RPBE//r2SCAN+rVV10 run on amorphous SiO₂ surface with a coverage of 4.1 OH/nm², etch step (*O)2Si(OH)2 + H2O(g) → (*O)Si(OH)3 + *OH (H2O breaking the Si-O back bond, with a neighbouring group of the surface as the proton's relay; once the site has reacted with 1 H2O), scission of the 1.64 Å bond at the Si with starting Si-O bonds of 1.62, 1.63, 1.63 and 1.64 Å, in-plane cell area 1.45 nm² (remark: r2SCAN+rVV10 missed its lab check on barriers; one patch of a glass that a learned potential made; one site of one small amorphous model; the surface is metastable, as it has a lower form) finished: ΔE‡ relative to the adsorbed reactants = 2.18 eV, transition-state energy relative to the separated reactants = 1.82 eV, backward barrier = 2.02 eV
rev-vdW-DF2 run on otherwise hydrogen-saturated 2×1 silicon (001) surface, band of the twist of BH2 bonded to Ge and Si (one mode per cell) at the reacting site after the step BH3(g) → BH2* + H* (at the two atoms of one dimer (bare Si and bare Ge)), cell area 2.4 nm² (remark: not checked against measurements; the product may have lower forms) finished: IR intensity per cell with the field normal to the surface = 0.0 km/mol
PBE0-D3(BJ)//ωB97X-D3(BJ) run on the gas-phase ion-pair formation e⁻ + SiMe3(nPr) → SiMe3⁺ + nPr⁻ + e⁻ (remark: not checked against measurements) finished: reaction threshold energy from thermochemistry at 0 K = 10.03 eV
ωB97M-V/SMD//B3LYP-D4 run on third intermediate in the aqueous cleavage of the Si-O bond of Si(NH2)(OH)2-OSiH3 (a cluster model of silicon oxynitride) by water (helped by H3PO4), 3 further explicit waters, etchant at 1 mol/L, associative path; at this point: adduct finished: Wiberg bond index of the Si–O bond to the leaving group = 0.42, intrinsic atomic orbital partial charge on the central silicon atom = 1.86 e, IAO charge on the leaving O = -0.86 e
r2SCAN+rVV10 run on amorphous phase of ZrSiO₄, reaction Si-O + H2O → Si-OH + H-O of one molecule with one Si-O bond, at one 1.67 Å bond picked for a low transition state, with the attacked Si bonded to 4 O, and the leaving O to 1 Si and 2 Zr at angles of 98° and 105° to the bond, in the product (remark: a learned potential made the glass) finished: net charge on the attacked Si by Bader partitioning = 3.22 e, Bader charge on the leaving O atom = -1.33 e, Bader effective charge of the O atom originating from the molecule = -1.48 e, transferred-H Bader charge = 0.67 e
RPBE ΔSCF on r2SCAN+rVV10 geometries run on bare Rh(111) surface, C atom (in C4H4S; bonded to H and 2 C, and to Rh of the surface; one of 2 alike) of reacted thiophene (rearranged), adsorbed at a surface density of 1.01 × 10¹⁴ per cm² (remark: not checked against measurements; other products may be lower) finished: core-level C 1s binding-energy shift (relative to C bonded to H and 2 C in gaseous thiophene, after adding the adsorbate-free surface's work function) = -1.25 eV
r²SCAN run on a-InGaZnO (In:Ga:Zn = 4:2:3), O atom (bonded to 1 In, 1 Ga and 2 Zn; 2.86 Å from the defect) at an O vacancy holding two H (charge 0; as two H on metals; the missing O was bonded to 3 In; nearest metals In at 2.0 Å, In at 2.2 Å, In at 2.3 Å, Ga at 3.0 Å and Zn at 3.1 Å) (remark: not checked against measurements; a learned potential made the glass; with the core hole its sign may differ) finished: O 1s binding energy shift in the initial-state approximation, relative to the O mean in the pristine film = -0.14 eV, initial-state contribution to the O 1s binding energy shift, referenced to the same atom with no defect present = 0.16 eV
LAK on r2SCAN geometries run on amorphous InGaZnO₄ quenched at 3 K/ps, O atom (neighbours Ga at 1.84 Å (which has 4 O), Zn at 1.94 Å (4 O), In at 2.14 Å (6 O); 3.08 Å from the defect) at an O vacancy (charge +2; the missing O was bonded to 1 Ga and 2 Zn; nearest metals Ga at 2.0 Å, Zn at 2.1 Å, Zn at 2.7 Å, Ga at 3.1 Å and Ga at 3.1 Å) (remark: such values missed their lab check; a learned potential made the glass; the structure isn't a minimum in HSE06; includes a lasting rearrangement of the glass) finished: nuclear quadrupole coupling constant C_Q of ¹⁷O = 3.97 MHz, EFG asymmetry parameter η = 0.37
ωB97M-V//r2SCAN+rVV10 run on amorphous Si3N4 with 4.3 NH2 and 4.3 NH per nm², reaction N-H* + Ru(EtCp)2 → N-Ru(EtCp)* + EtCpH (Ru(EtCp)2 = bis(ethylcyclopentadienyl)ruthenium) at a full inhibitor layer of acetylacetone (enol) (bound by Hacac + NH2* → C5H7O2* + NH3; 3.4 per nm²), 1.16 nm² cell (remark: not checked against measurements; from a constrained structure, not a true saddle; its edge-sharing tetrahedra may be unusually reactive; one patch of a glass that a learned potential made; the slab has a lower form) finished: transition-state energy relative to the separated reactants = 5.92 eV, transition-state energy relative to the adsorbed state = 6.81 eV, shift of the transition-state energy by the inhibitor, inhibited less uninhibited surface, each at its best site = 3.93 eV
DFT-LDA run on antipolar orthorhombic (Pbca) Hf₀.₅Zr₀.₅O₂ doped with 6.25 cat.% Gd, charge-compensated by oxygen vacancies on 1.56% of the O sites, on a (001) polar-phase template at +3% epitaxial strain, in its own energetically favored orientation, one Hf₁₅Zr₁₅Gd₂O₆₃ quasirandom configuration (remark: not checked against measurements) finished: smallest of the three pseudocubic lattice parameters = 4.863 Å, intermediate-length cell edge in the pseudocubic setting = 5.166 Å, longest pseudocubic lattice constant = 5.369 Å
scalar-relativistic MP2 run on an isolated pair of neutral Cr and Zr atoms, lowest electronic state found, relative to the separate atoms (remark: not checked against measurements; less sure, as one determinant describes the pair poorly; far from CCSD(T), as second order isn't enough) finished: interaction energy ΔE_int at 1.6 Å = -7.087 eV
r2SCAN + SOC run on Pt₂Si₂Y [I4/mmm, no. 139], r2SCAN lattice parameters and atomic positions finished: average Fermi velocity = 5.92 ×10⁵ m/s